Computed values

With HSEsol, we obtain for a free-standing 2D crystal of indium(III) iodide (InI₃) a mean electron effective mass of 1.31 electron masses.

With LDA, we obtain for orthorhombic chlorine azide (N₃Cl) in #36 (at p = 4 GPa) a mean electron effective mass of 0.88 electron masses.

With HSE06, we obtain for Cu2ZnSnS4 in I-4 (at 4 GPa) a mean electron effective mass of 0.19 electron masses.

Calculations on triclinic C₈H₉NTe in #2 with rVV10 yield a mean electron effective mass of 1.00 electron masses.

Calculations on triclinic C₁₀H₁₀O₄S₂ in #2 with SCAN yield a mean electron effective mass of 1.75 electron masses.

As measured, GaP (F-43m) has an electron mass of 0.25 m_e (n-type, cyclotron mass, B along [100], pulsed-field cyclotron resonance). With EV93, we obtain for wurtzite gallium(III) phosphide (+1.5% shear deformation between [11̄00] and [0001]) a mean electron effective mass of 0.21 electron masses.

With PBEsol, we obtain for anti-K2NiF4-type K₄OBr₂ (+1% axial strain in the [110] direction) a mean electron effective mass of 0.38 electron masses.

Calculations on monoclinic benzene (C₆H₆) (at p = 2 GPa) with r2SCAN+D3(BJ) yield a mean electron effective mass of 1.14 electron masses.

Calculations on monoclinic C₁₆H₁₁BrO in #14 (at p = 1.5 GPa) with r2SCAN+D3(BJ) (remark: doubtful) yield a mean electron effective mass of 5.45 electron masses.

Calculations on triclinic Al₅GaN₅As in #1 ((001) plane strained biaxially by +1.2%) with r2SCAN+D3(BJ)-ATM yield a mean electron effective mass of 0.26 electron masses.

With LDA+SOC, we obtain for tetragonal carbon diselenide (CSe₂) in #136 (at p = 2 GPa) a mean electron effective mass of 0.62 electron masses.

Calculations on orthorhombic Cs₂KRbMg₂Cd₂Sb₄ in #42 (-1.2% axial strain in the [100] direction) with HSE06 yield a mean electron effective mass of 0.17 electron masses.